We ran r2SCAN meta-GGA on LaTaF8 (lanthanum tantalum fluoride) (P422) and found that its net magnetization is 0.00 μB/atom.
When ZnSb2 (zinc antimonide) (P4_32_12) is calculated with HSE06 hybrid DFT, the computed Eg (direct) is 0.76 eV.
We ran DFT (PBEsol) on Zr2CSe MAX phase and found that its isochoric thermal pressure coefficient γV at 300 K calculated with PBEsol is 3.32 MPa/K and its absolute value of the thermal pressure coefficient at 300 K (PBEsol) is 3.32 MPa/K.
When Cs2RbGaF6 (Fm-3m) is calculated with r2SCAN meta-GGA (remark: without LO-TO splitting), the highest phonon wavenumber at q = 0 (without LO–TO splitting) is 532 1/cm.
When MgP2O6 (P43212) is calculated with r2SCAN meta-GGA, the ε_inf is 2.35.
When barium hydride nitride (R-3m) is calculated with r²SCAN+rVV10 (remark: without LO-TO splitting), the highest phonon wavenumber at q = 0 (without LO–TO splitting) is 826 1/cm.
We ran r²SCAN+rVV10 on Tl2FeGaSe4 (thallium iron gallium selenide) (I-42m) and found that its E_form is -0.52 eV atom⁻¹.
We ran HSE06 hybrid DFT on Li3NbO4 (Pmn21) and found that its computed bandgap energy is 6.86 eV.
We ran r2SCAN meta-GGA on thallium bismuth diselenide (R-3m) and found that its net magnetization is 0.00 μB/atom.
We ran r2SCAN meta-GGA on Hf6TcH (hafnium technetium hydride) (I-4m2) and found that its mean atomic volume is 18.8 Å³ per atom.
When GeNb2Te4 (P2_1/c) (orbitals: Ge Nb Te) is calculated with r²SCAN+rVV10, the relative Te-p weight at the conduction band edge of the isolated layer is 43 %.
When LuTiN2 (R-3m) is calculated with r2SCAN meta-GGA, the mean atomic volume is 11.2 Å³ per atom.
We ran DFT (PBEsol) on LaRh2Sn2 intermetallic (P4/nmm) and found that its net magnetization is 0.00 μB/atom.
When RbSnSiH (P3m1) (temperature: 300, bands: hse06, carriers: electrons, doping: 19) is calculated with r²SCAN's bands fitted to HSE06's (with spin-orbit coupling), the Eg used (HSE06+SOC) is 1.47 eV.
We ran r2SCAN meta-GGA on YPtIn2 intermetallic (Cmcm) and found that its ⟨σ_abs⟩/V over the 700–1350 nm band for a small sphere in H₂O is 5.2 μm² per μm³ and its ⟨σ_abs⟩/V over the 400–700 nm band for a small sphere in H₂O is 15.8 μm² per μm³.
We ran r2SCAN meta-GGA on NaBaAlH6 (sodium barium aluminum hydride) (F-43m) and found that its piezoelectric d coefficient for hydrostatic loading is 0.0 pC/N, its largest shear component of the piezoelectric tensor dij is 19.6 pC/N and its highest piezoelectric coupling k² for thickness-shear vibration is 5.8 %.
We ran r2SCAN meta-GGA on Sr(PF6)F (P-1) and found that its mean atomic volume is 13.0 Å³ per atom.
We ran r2SCAN meta-GGA on LuMgPdPt intermetallic (F-43m) and found that its computed bandgap energy is 0.00 eV.
When K2CoTlH6 (potassium cobalt thallium hydride) (Fm-3m) is calculated with DFT (PBE), the net magnetization is 0.00 μB/atom.
When strontium squarate (I-4m2) is calculated with DD-r²SCANH with spin-orbit coupling, the DD-r2SCANH minimum direct gap minus fundamental gap is 0.00 eV.
When Th2RhAu intermetallic (P2_1/m) is calculated with isotropic Eliashberg theory in r²SCAN, the Tc (iso. Eliashberg, r2SCAN) is 0.4 K.
We ran r2SCAN meta-GGA on CsK3Au3 (P63/m) and found that its spectral width of the hyperbolic region is 0.00 eV, its chroma C* is 2, its lightness index L* is 58, its CIELAB red–green component is 1, its b* (yellowness/blueness) is -2 and its plasma energy (minimum over polarisation directions) is 0.76 eV.
We ran r2SCAN meta-GGA on ScWC2 (P63/mmc) and found that its mean atomic volume is 11.1 Å³ per atom.
When CaPtIn2 intermetallic (Cmcm) is calculated with r2SCAN meta-GGA, the flat-surface solar absorptance is 41 %, the plasmonic FOM (−Re ε/Im ε) at 532 nm is 0.00, the reflectance at 532 nm is 48 %, the daylight transmittance at a film thickness of 10 nm is 29 % and the reflectivity difference ΔR between polarisations at λ = 532 nm is 10 points.